Relaxed structures from a DFT study of a Ga vacancy near the interface of pseudomorphic Al0.25Ga0.75N on GaN(0001)

They can include metastable forms and reference structures, such as a clean host or a free molecule. Learned potentials proposed many of the starting structures, and made any amorphous part.

A periodic cell (Al20Ga139N160, charge +4, net moment 1 μB), relaxed in HSE06:
319
Lattice="12.7344 0 0 0 11.0283 0 0 0 25.7721" pbc="T T T"
N 1.776 4.148 0.214
N 0.016 1.792 0.702
N 3.233 1.762 0.68
N 6.393 1.836 0.71
N 9.57 1.838 0.658
N 4.848 4.6 0.737
N 7.996 4.592 0.694
N 11.175 4.6 0.672
N 3.219 7.347 0.7
N 6.386 7.344 0.66
N 9.57 7.348 0.694
N -0.001 7.352 0.654
N 1.609 10.087 0.701
N 4.809 10.091 0.697
N 7.977 10.104 0.7
N 11.139 10.109 0.691
Ga 3.363 3.573 1.346
Ga 12.714 3.623 1.27
Ga 1.645 0.884 1.385
Ga 4.838 0.879 1.369
Ga 7.979 0.908 1.352
Ga 11.108 0.9 1.374
Ga 9.547 3.645 1.367
Ga 6.432 3.66 1.381
Ga 4.826 6.437 1.38
Ga 7.969 6.433 1.35
Ga 11.149 6.458 1.377
Ga 1.604 6.764 1.437
Ga 3.234 9.224 1.369
Ga 6.399 9.17 1.352
Ga 9.549 9.185 1.366
Ga 12.721 9.233 1.357
N 0.047 3.685 3.193
N 3.204 3.67 3.25
N 1.615 0.911 3.299
N 4.8 0.913 3.3
N 7.985 0.917 3.291
N 11.161 0.92 3.294
N 6.397 3.67 3.308
N 9.581 3.672 3.288
N 1.608 6.436 3.278
N 4.799 6.433 3.305
N 7.978 6.429 3.289
N 11.162 6.431 3.292
N 0.016 9.184 3.288
N 3.201 9.185 3.298
N 6.387 9.184 3.293
N 9.571 9.187 3.298
Ga 0.023 1.838 3.933
Ga 1.621 4.583 3.924
Ga 11.172 4.591 3.933
Ga 3.211 1.826 3.956
Ga 6.395 1.831 3.961
Ga 9.565 1.834 3.963
Ga 4.807 4.594 3.953
Ga 7.985 4.598 3.96
Ga 3.23 7.358 3.975
Ga 6.396 7.353 3.962
Ga 9.559 7.352 3.958
Ga 12.729 7.359 3.976
Ga 1.609 10.1 3.965
Ga 4.804 10.104 3.963
Ga 7.976 10.108 3.955
Ga 11.154 10.107 3.962
N 0.017 1.847 5.868
N 3.2 1.84 5.885
N 6.385 1.835 5.896
N 9.568 1.838 5.893
N 1.609 4.595 5.856
N 4.79 4.592 5.885
N 7.98 4.595 5.893
N 11.169 4.591 5.867
N 0.016 7.351 5.894
N 3.197 7.35 5.896
N 6.384 7.35 5.896
N 9.569 7.35 5.891
N 1.605 10.108 5.894
N 4.789 10.106 5.896
N 7.975 10.108 5.892
N 11.16 10.11 5.893
Ga 1.605 0.923 6.539
Ga 4.792 0.918 6.546
Ga 7.975 0.916 6.548
Ga 11.16 0.923 6.541
Ga 0.019 3.677 6.54
Ga 3.199 3.676 6.54
Ga 6.385 3.674 6.545
Ga 9.571 3.676 6.541
Ga 1.607 6.428 6.544
Ga 4.794 6.429 6.548
Ga 7.976 6.432 6.549
Ga 11.155 6.427 6.544
Ga 6.384 9.19 6.548
Ga 9.565 9.19 6.548
Ga 0.014 9.193 6.553
Ga 3.198 9.192 6.553
N 1.6 0.922 8.48
N 4.783 0.921 8.486
N 7.971 0.92 8.489
N 11.156 0.922 8.482
N 0.013 3.678 8.481
N 3.19 3.678 8.48
N 6.377 3.678 8.488
N 9.565 3.678 8.483
N 1.601 6.43 8.482
N 4.784 6.433 8.487
N 7.97 6.434 8.489
N 11.153 6.43 8.483
N 0.01 9.19 8.491
N 3.192 9.19 8.492
N 6.377 9.191 8.488
N 9.562 9.191 8.491
Ga 0.01 1.84 9.133
Ga 3.192 1.84 9.129
Ga 6.377 1.838 9.13
Ga 9.563 1.84 9.13
Ga 1.602 4.595 9.135
Ga 4.783 4.595 9.131
Ga 7.972 4.596 9.131
Ga 11.153 4.595 9.134
Ga 0.009 7.35 9.131
Ga 3.192 7.35 9.133
Ga 6.377 7.353 9.129
Ga 9.562 7.351 9.133
Ga 1.6 10.113 9.133
Ga 4.786 10.111 9.132
Ga 7.967 10.111 9.132
Ga 11.153 10.113 9.132
N 0.004 1.841 11.084
N 3.185 1.842 11.079
N 6.371 1.837 11.08
N 9.557 1.841 11.08
N 1.596 4.598 11.086
N 4.775 4.597 11.082
N 7.967 4.597 11.082
N 11.147 4.597 11.085
N 0.004 7.352 11.08
N 3.185 7.35 11.083
N 6.371 7.354 11.076
N 9.557 7.35 11.084
N 1.593 10.116 11.084
N 4.781 10.113 11.082
N 7.96 10.113 11.082
N 11.149 10.116 11.083
Ga 1.596 0.925 11.722
Ga 4.777 0.923 11.716
Ga 7.964 0.923 11.716
Ga 11.146 0.925 11.722
Ga 0.004 3.678 11.715
Ga 3.185 3.677 11.723
Ga 6.37 3.677 11.704
Ga 9.555 3.677 11.722
Ga 1.593 6.434 11.723
Ga 4.781 6.436 11.716
Ga 7.96 6.436 11.715
Ga 11.148 6.434 11.722
Ga 0.003 9.191 11.715
Ga 3.187 9.193 11.705
Ga 6.37 9.19 11.717
Ga 9.554 9.193 11.704
N 1.616 0.943 13.69
N 4.743 0.941 13.679
N 7.985 0.941 13.678
N 11.115 0.943 13.69
N 3.177 3.647 13.69
N 9.551 3.648 13.69
N 6.364 3.679 13.654
N 12.732 3.68 13.672
N 1.56 6.449 13.691
N 11.17 6.449 13.69
N 4.804 6.454 13.678
N 7.924 6.454 13.678
N 3.182 9.194 13.655
N 6.364 9.159 13.679
N 9.548 9.194 13.653
N 12.732 9.159 13.678
Al 3.184 1.841 14.272
Ga 6.363 1.844 14.284
Al 9.545 1.841 14.269
Ga 12.732 1.847 14.301
Ga 1.585 4.595 14.301
Ga 4.776 4.6 14.281
Ga 7.95 4.6 14.281
Ga 11.144 4.595 14.3
Ga 3.186 7.358 14.281
Al 6.363 7.357 14.271
Ga 9.543 7.359 14.278
Al 12.732 7.357 14.268
Ga 1.591 10.11 14.279
Ga 4.773 10.114 14.283
Ga 7.956 10.113 14.28
Ga 11.138 10.11 14.278
N 3.181 1.841 16.176
N 9.537 1.841 16.173
N 4.798 4.583 16.248
N 7.913 4.584 16.249
N 3.183 7.393 16.249
N 6.357 7.356 16.175
N 9.536 7.393 16.244
N 12.727 7.362 16.172
N 1.617 10.095 16.247
N 4.74 10.1 16.25
N 7.978 10.097 16.247
N 11.103 10.094 16.245
N 6.357 1.88 16.253
N 12.728 1.885 16.294
N 1.546 4.578 16.293
N 11.17 4.577 16.291
Ga 1.607 0.919 16.824
Ga 4.765 0.926 16.839
Ga 7.95 0.924 16.831
Ga 11.114 0.919 16.818
Ga 3.19 3.667 16.824
Al 6.353 3.681 16.836
Ga 9.523 3.667 16.819
Ga 4.778 6.438 16.835
Ga 7.939 6.442 16.831
Ga 1.581 6.459 16.817
Ga 11.135 6.459 16.814
Al 3.182 9.197 16.826
Ga 6.359 9.186 16.832
Al 9.536 9.196 16.825
Ga 12.726 9.195 16.825
Al 12.724 3.681 16.879
N 6.341 3.681 18.748
N 3.182 9.199 18.732
N 9.53 9.199 18.731
N 1.635 0.929 18.807
N 4.73 0.947 18.817
N 7.973 0.943 18.804
N 11.08 0.929 18.795
N 3.188 3.637 18.805
N 9.507 3.638 18.797
N 4.797 6.445 18.815
N 1.554 6.486 18.796
N 7.909 6.455 18.806
N 11.152 6.484 18.79
N 6.354 9.156 18.805
N 12.723 9.168 18.8
N 12.719 3.684 18.908
Ga 12.723 1.749 19.324
Ga 1.657 4.652 19.32
Ga 11.04 4.651 19.317
Al 3.182 1.845 19.405
Ga 6.355 1.849 19.393
Al 9.524 1.838 19.384
Ga 4.771 4.594 19.411
Ga 7.914 4.601 19.39
Ga 3.193 7.38 19.379
Al 6.353 7.358 19.392
Ga 9.517 7.38 19.381
Al 12.716 7.373 19.371
Ga 1.598 10.092 19.383
Ga 4.765 10.114 19.388
Ga 7.944 10.114 19.384
Ga 11.113 10.096 19.38
Al 12.707 3.686 21.248
N 9.537 1.846 21.29
N 3.162 1.866 21.332
N 1.55 4.612 21.349
N 11.123 4.6 21.341
N 6.347 7.353 21.297
N 12.709 7.365 21.274
N 6.354 1.883 21.368
N 12.726 1.855 21.35
N 4.746 4.566 21.419
N 7.891 4.579 21.371
N 3.179 7.397 21.352
N 9.529 7.397 21.358
N 1.615 10.089 21.364
N 4.733 10.102 21.363
N 7.975 10.1 21.358
N 11.095 10.1 21.359
Ga 1.595 0.912 21.931
Ga 4.767 0.927 21.947
Ga 7.947 0.925 21.948
Ga 11.112 0.927 21.921
Ga 9.514 3.669 21.921
Ga 7.931 6.443 21.944
Ga 1.567 6.466 21.893
Ga 11.128 6.46 21.913
Al 3.185 9.195 21.943
Ga 6.357 9.187 21.945
Al 9.528 9.201 21.936
Ga 12.717 9.195 21.934
Ga 3.107 3.684 21.982
Al 6.331 3.674 21.963
Ga 4.768 6.442 21.953
N 1.553 6.725 23.83
N 9.532 9.205 23.842
N 1.642 0.906 23.913
N 4.747 0.946 23.917
N 7.997 0.952 23.918
N 11.106 0.957 23.902
N 9.532 3.638 23.901
N 6.313 3.671 23.87
N 4.808 6.443 23.931
N 7.916 6.45 23.917
N 11.162 6.475 23.897
N 3.206 9.194 23.852
N 6.371 9.151 23.914
N 12.714 9.171 23.914
N 3.027 3.663 24.115
Ga 6.373 1.838 24.537
Al 9.539 1.84 24.542
Ga 7.885 4.601 24.523
Ga 3.238 7.377 24.528
Al 6.37 7.362 24.536
Ga 9.494 7.406 24.521
Al 12.681 7.394 24.539
Ga 1.617 10.036 24.523
Ga 4.798 10.105 24.52
Ga 7.948 10.123 24.524
Ga 11.099 10.082 24.518
Ga 0.016 1.483 24.624
Al 3.203 1.73 24.584
Ga 4.796 4.631 24.592
Ga 10.822 4.787 24.611
N 1.811 3.963 24.744

A periodic cell (Al20Ga139N160, charge +3), relaxed in HSE06:
319
Lattice="12.7344 0 0 0 11.0283 0 0 0 25.7721" pbc="T T T"
N 1.768 4.113 0.229
N 0.012 1.781 0.706
N 3.238 1.755 0.687
N 6.395 1.838 0.714
N 9.57 1.841 0.661
N 4.847 4.6 0.738
N 7.996 4.594 0.697
N 11.179 4.599 0.672
N 6.387 7.345 0.663
N 9.568 7.35 0.697
N 3.223 7.353 0.697
N 12.731 7.361 0.653
N 1.61 10.086 0.701
N 4.813 10.092 0.703
N 7.977 10.107 0.704
N 11.134 10.111 0.698
Ga 7.98 0.91 1.349
Ga 3.362 3.573 1.34
Ga 12.727 3.621 1.256
Ga 7.969 6.436 1.345
Ga 6.398 9.17 1.348
Ga 12.722 9.226 1.344
Ga 1.646 0.877 1.379
Ga 4.84 0.877 1.367
Ga 11.11 0.899 1.371
Ga 9.553 3.65 1.36
Ga 6.43 3.664 1.375
Ga 4.816 6.443 1.366
Ga 11.159 6.464 1.363
Ga 1.606 6.755 1.405
Ga 3.233 9.215 1.356
Ga 9.55 9.185 1.362
N 0.047 3.684 3.189
N 3.205 3.669 3.25
N 1.616 0.911 3.299
N 4.802 0.913 3.303
N 7.985 0.918 3.293
N 11.161 0.921 3.296
N 6.398 3.671 3.308
N 9.582 3.672 3.287
N 1.608 6.434 3.264
N 4.799 6.433 3.301
N 7.978 6.43 3.289
N 11.162 6.431 3.287
N 0.015 9.186 3.286
N 3.202 9.187 3.296
N 6.389 9.184 3.294
N 9.57 9.187 3.3
Ga 0.024 1.839 3.925
Ga 3.212 1.826 3.95
Ga 1.621 4.585 3.913
Ga 4.807 4.596 3.945
Ga 11.175 4.592 3.922
Ga 6.395 1.832 3.957
Ga 9.566 1.835 3.957
Ga 7.986 4.598 3.954
Ga 3.226 7.356 3.959
Ga 6.394 7.353 3.955
Ga 9.561 7.351 3.95
Ga 12.733 7.358 3.96
Ga 1.61 10.098 3.955
Ga 4.802 10.102 3.956
Ga 7.976 10.108 3.95
Ga 11.156 10.107 3.955
N 0.018 1.847 5.865
N 3.2 1.84 5.883
N 6.385 1.836 5.895
N 9.568 1.839 5.891
N 1.609 4.595 5.851
N 4.79 4.592 5.882
N 7.98 4.595 5.891
N 11.17 4.591 5.863
N 3.197 7.35 5.888
N 0.017 7.351 5.887
N 6.384 7.35 5.894
N 9.569 7.35 5.889
N 1.606 10.108 5.891
N 4.79 10.106 5.894
N 7.975 10.108 5.892
N 11.16 10.11 5.891
Ga 1.605 0.922 6.532
Ga 4.792 0.918 6.54
Ga 7.976 0.917 6.544
Ga 11.161 0.923 6.535
Ga 0.02 3.678 6.532
Ga 3.199 3.677 6.533
Ga 6.385 3.675 6.54
Ga 9.572 3.677 6.535
Ga 1.607 6.428 6.535
Ga 4.793 6.43 6.54
Ga 7.976 6.433 6.543
Ga 11.157 6.428 6.535
Ga 0.014 9.192 6.544
Ga 3.198 9.191 6.545
Ga 6.384 9.19 6.543
Ga 9.565 9.19 6.542
N 1.6 0.922 8.477
N 4.783 0.921 8.484
N 7.971 0.921 8.487
N 11.156 0.922 8.479
N 0.013 3.678 8.477
N 3.191 3.679 8.476
N 6.377 3.678 8.485
N 9.565 3.679 8.48
N 1.601 6.43 8.477
N 4.784 6.433 8.482
N 7.97 6.434 8.486
N 11.154 6.431 8.478
N 0.01 9.19 8.486
N 3.192 9.19 8.488
N 6.377 9.192 8.486
N 9.562 9.191 8.488
Ga 0.011 1.84 9.128
Ga 3.191 1.84 9.124
Ga 6.377 1.838 9.127
Ga 9.563 1.841 9.126
Ga 1.602 4.596 9.13
Ga 4.783 4.596 9.127
Ga 7.972 4.596 9.127
Ga 11.153 4.596 9.129
Ga 0.009 7.351 9.125
Ga 3.192 7.35 9.127
Ga 6.377 7.353 9.125
Ga 9.562 7.351 9.128
Ga 1.6 10.113 9.127
Ga 4.786 10.111 9.128
Ga 7.967 10.111 9.129
Ga 11.153 10.113 9.128
N 0.004 1.841 11.08
N 3.185 1.842 11.074
N 6.371 1.838 11.078
N 9.557 1.842 11.076
N 1.597 4.598 11.081
N 4.775 4.598 11.078
N 7.967 4.598 11.079
N 11.146 4.598 11.081
N 0.004 7.353 11.075
N 3.185 7.351 11.079
N 6.37 7.354 11.072
N 9.557 7.351 11.08
N 1.593 10.116 11.079
N 4.781 10.114 11.079
N 7.96 10.113 11.08
N 11.149 10.116 11.079
Ga 1.596 0.925 11.72
Ga 4.776 0.923 11.715
Ga 7.963 0.923 11.715
Ga 11.146 0.925 11.72
Ga 0.004 3.679 11.713
Ga 3.185 3.677 11.72
Ga 6.37 3.678 11.703
Ga 9.555 3.678 11.72
Ga 1.593 6.435 11.72
Ga 4.781 6.437 11.714
Ga 7.959 6.437 11.715
Ga 11.148 6.435 11.72
Ga 0.003 9.191 11.713
Ga 3.187 9.193 11.703
Ga 6.37 9.19 11.716
Ga 9.554 9.193 11.703
N 1.616 0.943 13.686
N 4.742 0.941 13.677
N 7.985 0.942 13.677
N 11.114 0.943 13.686
N 3.177 3.647 13.685
N 9.55 3.648 13.686
N 6.363 3.68 13.652
N 12.732 3.68 13.667
N 1.56 6.45 13.685
N 4.803 6.454 13.675
N 7.924 6.455 13.676
N 11.169 6.45 13.685
N 3.182 9.195 13.652
N 6.364 9.16 13.677
N 9.548 9.195 13.652
N 12.732 9.159 13.674
Al 3.183 1.842 14.274
Ga 6.363 1.845 14.287
Al 9.545 1.842 14.272
Ga 12.733 1.848 14.302
Ga 1.585 4.596 14.301
Ga 4.775 4.6 14.284
Ga 7.95 4.6 14.284
Ga 11.143 4.596 14.3
Ga 3.185 7.359 14.283
Al 6.362 7.357 14.273
Ga 9.543 7.359 14.281
Al 12.732 7.358 14.269
Ga 1.591 10.111 14.282
Ga 4.772 10.114 14.286
Ga 7.955 10.113 14.283
Ga 11.138 10.11 14.281
N 3.18 1.843 16.175
N 9.538 1.842 16.173
N 4.797 4.584 16.247
N 7.913 4.584 16.249
N 3.182 7.393 16.245
N 6.356 7.356 16.174
N 9.536 7.394 16.244
N 12.726 7.362 16.168
N 1.617 10.096 16.246
N 4.739 10.1 16.249
N 7.978 10.098 16.247
N 11.103 10.095 16.244
N 6.356 1.881 16.253
N 12.728 1.885 16.286
N 1.547 4.579 16.282
N 11.169 4.579 16.283
Ga 1.605 0.92 16.832
Ga 4.762 0.927 16.845
Ga 7.95 0.926 16.837
Ga 11.116 0.92 16.825
Ga 3.186 3.669 16.832
Al 6.352 3.683 16.842
Ga 9.525 3.669 16.826
Ga 4.775 6.439 16.844
Ga 7.939 6.444 16.837
Ga 1.581 6.458 16.824
Ga 11.137 6.458 16.822
Al 3.181 9.195 16.833
Ga 6.357 9.186 16.838
Al 9.537 9.197 16.83
Ga 12.727 9.192 16.833
Al 12.726 3.683 16.88
N 3.179 9.197 18.732
N 9.531 9.2 18.732
N 1.632 0.931 18.809
N 4.728 0.948 18.818
N 7.973 0.945 18.805
N 11.082 0.932 18.799
N 3.183 3.64 18.805
N 9.51 3.641 18.8
N 6.34 3.683 18.75
N 4.794 6.446 18.816
N 1.552 6.484 18.788
N 7.909 6.457 18.807
N 11.153 6.481 18.792
N 6.353 9.156 18.806
N 12.723 9.165 18.8
N 12.719 3.686 18.873
Ga 12.724 1.766 19.335
Ga 11.054 4.645 19.328
Ga 1.647 4.655 19.346
Al 3.178 1.849 19.414
Al 9.526 1.839 19.39
Ga 6.353 1.851 19.4
Ga 4.764 4.596 19.423
Ga 7.914 4.603 19.398
Ga 3.183 7.376 19.403
Al 6.348 7.358 19.4
Ga 9.52 7.379 19.389
Al 12.723 7.368 19.39
Ga 1.596 10.091 19.394
Ga 4.76 10.112 19.396
Ga 7.945 10.114 19.391
Ga 11.117 10.096 19.39
N 9.537 1.848 21.294
N 3.162 1.867 21.336
Al 12.714 3.693 21.318
N 1.549 4.616 21.346
N 11.125 4.599 21.348
N 6.345 7.353 21.3
N 12.71 7.363 21.277
N 6.353 1.885 21.371
N 12.726 1.859 21.358
N 4.742 4.565 21.424
N 7.889 4.581 21.374
N 3.175 7.396 21.355
N 9.527 7.399 21.36
N 1.614 10.089 21.366
N 4.732 10.104 21.364
N 7.974 10.102 21.36
N 11.096 10.101 21.361
Ga 1.597 0.907 21.939
Ga 11.112 0.926 21.93
Ga 9.512 3.672 21.928
Ga 11.135 6.469 21.924
Al 9.53 9.203 21.942
Ga 4.764 0.927 21.955
Ga 7.947 0.927 21.954
Ga 3.094 3.69 21.997
Al 6.326 3.678 21.971
Ga 4.756 6.447 21.967
Ga 7.929 6.448 21.952
Ga 1.563 6.476 22.022
Al 3.183 9.188 21.96
Ga 6.354 9.188 21.951
Ga 12.72 9.183 21.953
N 9.529 9.213 23.846
N 1.645 0.9 23.916
N 4.753 0.949 23.922
N 7.998 0.958 23.922
N 11.106 0.967 23.907
N 9.534 3.645 23.907
N 6.31 3.677 23.876
N 4.8 6.451 23.936
N 7.914 6.457 23.922
N 11.159 6.49 23.899
N 1.544 6.59 23.891
N 3.22 9.204 23.858
N 6.374 9.155 23.918
N 12.699 9.181 23.924
N 3.02 3.645 24.127
Ga 6.371 1.844 24.538
Al 9.542 1.847 24.544
Ga 7.883 4.609 24.524
Ga 3.144 7.335 24.488
Al 0.033 7.355 24.503
Al 6.356 7.363 24.536
Ga 9.504 7.41 24.519
Ga 1.617 10.016 24.514
Ga 4.791 10.099 24.521
Ga 7.947 10.125 24.525
Ga 11.105 10.079 24.52
Ga 0.024 1.485 24.624
Al 3.204 1.723 24.586
Ga 4.776 4.641 24.587
Ga 10.834 4.801 24.606
N 1.796 3.906 24.762

A periodic cell (Al20Ga139N160, charge +3), relaxed in HSE06:
319
Lattice="12.7344 0 0 0 11.0283 0 0 0 25.7721" pbc="T T T"
N 0.005 1.814 0.695
N 3.174 1.819 0.652
N 6.365 1.849 0.699
N 9.552 1.847 0.656
N 4.753 4.601 0.687
N 7.958 4.607 0.681
N 11.174 4.603 0.684
N 6.36 7.346 0.653
N 9.557 7.348 0.695
N 3.202 7.369 0.692
N 12.716 7.37 0.652
N 1.593 10.105 0.701
N 4.788 10.11 0.685
N 7.96 10.11 0.694
N 11.121 10.11 0.687
Ga 4.82 0.878 1.342
Ga 7.962 0.914 1.331
Ga 11.085 0.879 1.345
Ga 6.414 3.672 1.343
Ga 9.508 3.668 1.327
Ga 7.954 6.45 1.329
Ga 11.141 6.459 1.35
Ga 3.211 9.235 1.345
Ga 6.379 9.179 1.329
Ga 9.535 9.182 1.343
Ga 12.704 9.235 1.334
Ga 1.597 0.891 1.368
Ga 3.474 3.481 1.449
Ga 4.785 6.46 1.351
Ga 1.584 6.803 1.418
Ga 12.447 3.49 1.458
N 1.593 0.915 3.295
N 4.77 0.925 3.281
N 7.96 0.926 3.279
N 11.143 0.924 3.283
N 0.003 3.67 3.292
N 3.181 3.669 3.284
N 6.362 3.681 3.279
N 9.557 3.68 3.27
N 1.588 6.434 3.267
N 4.778 6.434 3.286
N 7.957 6.435 3.277
N 11.142 6.434 3.286
N 3.185 9.19 3.288
N 6.366 9.191 3.278
N 9.55 9.193 3.287
N 12.732 9.188 3.281
Ga 6.372 1.839 3.942
Ga 9.544 1.84 3.945
Ga 1.592 4.602 3.934
Ga 7.96 4.605 3.94
Ga 6.377 7.361 3.944
Ga 9.54 7.36 3.941
Ga 4.784 10.106 3.946
Ga 7.957 10.113 3.937
Ga 11.133 10.106 3.947
Ga 0.001 1.803 3.974
Ga 3.182 1.804 3.976
Ga 4.801 4.617 3.965
Ga 11.116 4.616 3.965
Ga 3.21 7.363 3.959
Ga 12.706 7.364 3.962
Ga 1.591 10.095 3.951
N 0.001 1.838 5.893
N 3.182 1.839 5.894
N 6.366 1.841 5.879
N 9.551 1.841 5.881
N 1.592 4.597 5.86
N 4.774 4.596 5.887
N 7.959 4.596 5.877
N 11.144 4.596 5.886
N 0.001 7.352 5.886
N 3.182 7.352 5.884
N 6.367 7.353 5.882
N 9.551 7.353 5.88
N 1.591 10.109 5.885
N 4.775 10.111 5.883
N 7.958 10.111 5.879
N 11.143 10.111 5.883
Ga 4.782 0.918 6.544
Ga 7.958 0.918 6.536
Ga 11.135 0.918 6.544
Ga 0 3.678 6.543
Ga 3.183 3.679 6.543
Ga 6.372 3.674 6.542
Ga 9.546 3.675 6.542
Ga 1.592 6.435 6.541
Ga 4.78 6.438 6.545
Ga 7.959 6.434 6.537
Ga 11.137 6.437 6.545
Ga 3.185 9.194 6.544
Ga 6.37 9.192 6.537
Ga 9.547 9.192 6.538
Ga 12.732 9.195 6.544
Ga 1.591 0.914 6.551
N 1.591 0.919 8.484
N 4.776 0.92 8.481
N 7.958 0.921 8.477
N 11.142 0.92 8.481
N 0.001 3.678 8.48
N 3.181 3.679 8.477
N 6.367 3.677 8.481
N 9.55 3.678 8.479
N 1.591 6.432 8.476
N 4.775 6.434 8.48
N 7.959 6.434 8.477
N 11.142 6.434 8.48
N -0.001 9.191 8.48
N 3.183 9.191 8.482
N 6.367 9.192 8.478
N 9.55 9.191 8.48
Ga 3.185 1.839 9.129
Ga 6.369 1.838 9.131
Ga 9.549 1.839 9.129
Ga 12.733 1.838 9.132
Ga 1.593 4.597 9.134
Ga 4.775 4.597 9.13
Ga 7.96 4.598 9.131
Ga 11.14 4.597 9.13
Ga -0.001 7.353 9.128
Ga 3.184 7.352 9.13
Ga 6.369 7.354 9.127
Ga 9.548 7.353 9.13
Ga 1.59 10.109 9.133
Ga 4.778 10.11 9.13
Ga 7.957 10.112 9.129
Ga 11.141 10.11 9.131
N -0.001 1.837 11.077
N 3.184 1.84 11.071
N 6.368 1.837 11.077
N 9.55 1.84 11.072
N 1.594 4.598 11.077
N 4.773 4.597 11.075
N 7.961 4.598 11.076
N 11.14 4.597 11.076
N 0 7.353 11.07
N 3.183 7.35 11.075
N 6.368 7.353 11.07
N 9.55 7.351 11.075
N 1.589 10.112 11.077
N 4.778 10.112 11.076
N 7.956 10.113 11.076
N 11.144 10.112 11.076
Ga 1.593 0.922 11.719
Ga 4.774 0.922 11.72
Ga 7.96 0.921 11.721
Ga 11.139 0.922 11.72
Ga 3.184 3.675 11.72
Ga 6.368 3.677 11.709
Ga 9.549 3.675 11.72
Ga 12.733 3.678 11.709
Ga 1.589 6.436 11.72
Ga 4.778 6.435 11.718
Ga 7.957 6.435 11.721
Ga 11.143 6.435 11.718
Ga 3.184 9.192 11.706
Ga 6.368 9.189 11.72
Ga 9.549 9.191 11.708
Ga 12.733 9.19 11.718
N 3.184 9.193 13.65
N 1.621 0.938 13.675
N 4.746 0.938 13.676
N 7.988 0.938 13.678
N 11.111 0.938 13.676
N 3.184 3.643 13.677
N 9.549 3.643 13.677
N 6.368 3.678 13.654
N 12.733 3.678 13.653
N 1.561 6.452 13.676
N 4.807 6.451 13.674
N 7.929 6.451 13.678
N 11.17 6.451 13.674
N 6.367 9.156 13.676
N 9.549 9.191 13.653
N 12.732 9.158 13.673
Ga -0.001 1.84 14.287
Al 3.184 1.839 14.274
Ga 6.367 1.842 14.291
Al 9.55 1.841 14.278
Ga 1.59 4.596 14.287
Ga 4.778 4.596 14.289
Ga 7.957 4.595 14.293
Ga 11.142 4.596 14.289
Ga 3.186 7.356 14.284
Al 6.368 7.353 14.277
Ga 9.55 7.355 14.291
Al 12.731 7.354 14.271
Ga 1.593 10.108 14.285
Ga 4.775 10.11 14.288
Ga 7.96 10.11 14.29
Ga 11.139 10.11 14.288
N 3.184 1.837 16.172
N 9.55 1.843 16.178
N -0.001 1.873 16.248
N 1.561 4.58 16.248
N 4.807 4.579 16.249
N 11.17 4.579 16.249
N 3.189 7.39 16.241
N 6.368 7.352 16.177
N 12.728 7.356 16.166
N 1.621 10.091 16.243
N 4.747 10.094 16.247
N 11.109 10.094 16.247
N 6.367 1.877 16.253
N 7.929 4.578 16.256
N 9.55 7.387 16.252
N 7.988 10.094 16.251
Ga 1.598 0.92 16.831
Ga 4.77 0.923 16.838
Ga 7.965 0.924 16.841
Ga 11.133 0.923 16.838
Ga 3.186 3.668 16.83
Al 6.367 3.679 16.844
Ga 9.551 3.672 16.847
Al 12.731 3.676 16.83
Ga 1.585 6.449 16.821
Ga 4.782 6.438 16.841
Ga 7.952 6.438 16.846
Ga 11.149 6.437 16.841
Al 3.185 9.192 16.832
Ga 6.367 9.183 16.841
Al 9.549 9.191 16.839
Ga 12.732 9.184 16.834
N 12.732 3.675 18.734
N 3.186 9.194 18.731
N 9.549 9.19 18.74
N 1.623 0.933 18.801
N 4.744 0.939 18.806
N 7.99 0.941 18.81
N 11.108 0.94 18.808
N 3.183 3.638 18.802
N 9.553 3.645 18.823
N 6.364 3.681 18.752
N 4.806 6.448 18.812
N 11.174 6.447 18.812
N 1.559 6.474 18.777
N 7.926 6.451 18.815
N 6.366 9.152 18.808
N 12.73 9.157 18.799
Ga 1.586 4.623 19.332
Ga 0.002 1.839 19.372
Al 3.181 1.832 19.376
Ga 6.367 1.846 19.393
Al 9.549 1.84 19.395
Ga 4.774 4.592 19.393
Ga 7.952 4.594 19.404
Ga 11.155 4.591 19.398
Al 0.001 7.358 19.389
Ga 3.181 7.365 19.39
Al 6.365 7.352 19.397
Ga 9.551 7.359 19.395
Ga 1.597 10.098 19.383
Ga 4.769 10.106 19.39
Ga 7.964 10.106 19.392
Ga 11.135 10.105 19.39
N 3.171 1.833 21.289
N 9.551 1.843 21.299
N 1.56 4.631 21.285
N 6.362 7.348 21.3
N 3.189 7.398 21.35
N 12.729 7.36 21.28
N 0.012 1.872 21.363
N 6.365 1.88 21.37
N 4.768 4.563 21.405
N 7.925 4.572 21.387
N 11.214 4.56 21.412
N 9.555 7.384 21.369
N 1.622 10.079 21.358
N 4.743 10.1 21.364
N 7.99 10.093 21.365
N 11.108 10.098 21.364
Ga 3.101 3.672 21.844
Ga 1.597 0.894 21.925
Ga 4.768 0.929 21.932
Ga 7.964 0.924 21.946
Ga 11.134 0.927 21.925
Al 0.086 3.677 21.854
Ga 9.563 3.669 21.947
Ga 4.766 6.447 21.939
Ga 7.952 6.443 21.948
Ga 11.165 6.445 21.94
Al 3.187 9.189 21.948
Ga 6.365 9.185 21.942
Al 9.549 9.191 21.946
Ga 12.729 9.177 21.945
Al 6.351 3.675 21.955
Ga 1.584 6.467 21.999
N 0.422 3.696 23.836
N 1.619 0.886 23.916
N 4.721 0.984 23.915
N 7.993 0.959 23.922
N 11.116 0.974 23.911
N 2.745 3.633 23.898
N 6.315 3.69 23.871
N 9.61 3.655 23.93
N 4.791 6.457 23.92
N 7.923 6.462 23.92
N 11.196 6.453 23.919
N 1.553 6.564 23.895
N 3.205 9.211 23.855
N 6.365 9.162 23.915
N 9.545 9.196 23.853
N 12.705 9.172 23.92
Ga 0.023 1.704 24.532
Al 3.142 1.748 24.535
Ga 6.364 1.849 24.512
Al 9.551 1.853 24.523
N 1.569 3.953 24.46
Ga 7.961 4.613 24.493
Ga 11.19 4.643 24.516
Ga 4.769 4.656 24.526
Al 0.034 7.356 24.491
Ga 3.138 7.351 24.474
Al 6.363 7.364 24.518
Ga 9.552 7.362 24.506
Ga 1.595 10.046 24.501
Ga 4.776 10.115 24.493
Ga 7.96 10.115 24.507
Ga 11.123 10.105 24.496
